First-principles data

Within r2SCAN+rVV10 on rescaled r2SCAN geometries, migration of the C interstitial in trinickel silicide (No. 221) (remark: not checked against measurements) is found to have a migration barrier for diffusion in three dimensions (without zero-point energy) of 2.15 eV and a migration barrier for diffusion in three dimensions (with zero-point energy from r2SCAN) of 2.09 eV.
Vanadium at the Si position in cobalt disilicide (No. 225) was studied in r2SCAN meta-GGA (remark: not checked against measurements), where its formation energy relative to that of V's most stable site (extreme Co-rich limit, where a native defect costs no energy) equals 0.69 eV, its formation energy relative to that of V's most stable site (extreme Si-rich limit, where a native defect costs no energy) equals 1.16 eV and its formation energy relative to that of V's most stable site (chemical potentials midway between their two extremes) equals 0.92 eV.
Within DFT (PBEsol), Zn<sub>i</sub> in zinc-blende SiGe (ordered alloy, lowest-energy configuration along the migration path) (remark: a rival form or path lies close; not checked against measurements) is found to have a relaxation volume (charge +2, Fermi level at the valence band top) of 13.7 Å³ and a relaxation volume (charge +2, Fermi level at the conduction band bottom) of 7.5 Å³.
adsorbed SnCl<sub>4</sub> on TMS-capped α-cristobalite SiO<sub>2</sub>(101), 2.4 O-TMS/nm² and 2.4 OH/nm² (associative (non-dissociative) adsorption at 0.61 nm⁻²) was studied in r2SCAN+rVV10 (remark: not checked against measurements; distant slab atoms move, so it may depend on the cell's size; one of several forms of this termination), where its adsorption energy (negative if bound) equals -0.61 eV.
Within DD-RSH-CAM, Pd<sub>Si</sub> in 4H-silicon carbide (Wyckoff 2b site, 4-fold coordinated by C, mean neighbour distance 1.89 Å) is found to have a distance from the Pd atom to its nearest neighbour, C (charge +2) of 2.00 Å, a displacement of the Pd atom from the lattice site (charge +2) of 0.03 Å, a distance from the Pd atom to its nearest neighbour, C (charge +1) of 2.02 Å, a displacement of the Pd atom from the lattice site (charge +1) of 0.04 Å, a distance from the Pd atom to its nearest neighbour, C (charge 0) of 2.03 Å and a displacement of the Pd atom from the lattice site (charge 0) of 0.02 Å.
Within PBE0-D3(BJ) on r2SCAN+rVV10 geometries, one Xe atom in PSG with a cation fraction P/(P + Si) of 1/9 (model Si<sub>32</sub>P<sub>4</sub>O<sub>74</sub>) (most stable location in one simulation box, center-to-nearest-atom distance in undisturbed glass: 3 Å, shortest contact: Xe···O 3.25 Å) (remark: not checked against measurements; the glass is a bond-switching model; bonds of the glass change; counted from a lower form of the glass) is found to have a solution energy (from the free gas, negative if bound) of -0.12 eV.
iridium monosilicide (No. 62) (0.2 at.% Ir-rich) was studied in PBEsol + transition-state theory with r2SCAN vibrations (remark: the same calculation in r2SCAN missed its lab check on diffusion in compounds; the perfect crystal would probably distort at 0 K; a lower path may exist; the crystal distorts easily, so it may depend on the cell; may not be converged with the cell's size), where its Arrhenius activation energy at 300 °C of the net-transport (not tracer) diffusivity of Ir (along c) equals 2.25 eV, its log10 of the net-transport (not tracer) diffusivity of Ir in cm²/s at 100 °C (along c) equals -36.4, its log10 of the net-transport (not tracer) diffusivity of Ir in cm²/s at 300 °C (along c) equals -25.7 and its log10 of the net-transport (not tracer) diffusivity of Ir in cm²/s at 400 °C (along c) equals -22.8.
the gas-phase dissociation Al(OiPr) → Al + OiPr was studied in B2GP-PLYP-D3(BJ)//ωB97X-D3(BJ) (remark: not checked against measurements), where its bond dissociation energy at 0 K equals 5.14 eV.
Within r2SCAN+rVV10, Si<sub>2</sub>H<sub>6</sub> on the bare cobalt (0001) surface (associative (non-dissociative) adsorption at 1.19 nm⁻²) (remark: partly dissociated, with a bond stretched by over 18%; at best metastable, as a reacted form is lower in r2SCAN+rVV10) is found to have a deformation energy of the surface of 0.22 eV, a deformation energy of the adsorbate of 3.48 eV, an interaction energy of the deformed adsorbate and surface of -7.31 eV and a nonlocal dispersion term of the adsorption energy of -0.52 eV.
o-HfO<sub>2</sub> (Pbcn) (coherent with the (011) plane of the polar phase at +3% biaxial strain, in its own most stable orientation) was studied in r2SCAN+rVV10, where its effective coordination number of Hf equals 5.9, its mean bond length of Hf equals 2.084 Å, its effective coordination number of O equals 2.9 and its mean bond length of O equals 2.084 Å.
Within r2SCAN meta-GGA, a Zn atom (bonded to 4 O; 2.58 Å from the defect) at interstitial H (charge +1; as a hydroxyl; nearest metals Zn at 2.3 Å, Zn at 2.3 Å, Zn at 2.6 Å, Zn at 2.6 Å and In at 2.8 Å) in non-crystalline InGaZnO<sub>4</sub> (remark: such values missed their lab check; a learned potential made the glass) is found to have a quadrupole coupling C_Q of ⁶⁷Zn of 13.0 MHz and a field-gradient asymmetry η of 0.73.
A surface Ru atom (bonded to 6 Al and 4 Ru, and to Cl of the adsorbate; level with the adsorbate-free surface's top heavy atom; one of 2 alike) beside intact adsorbed MoO2Cl2 on clean RuAl(110) surface (1.00 nm⁻² coverage) was studied in r2SCAN ΔSCF on r2SCAN+rVV10 geometries (remark: its lab check passed, but had no case like this; partly dissociated, with a bond stretched by over 18%; at best metastable, as a reacted form is lower), where its core-level Ru 3d5/2 binding-energy shift (relative to the substrate's own line) equals -0.09 eV, its initial-state part of the Ru 3d5/2 shift (relative to the substrate's own line) equals 0.02 eV and its final-state (screening) part of the Ru 3d5/2 shift (relative to the substrate's own line) equals -0.11 eV.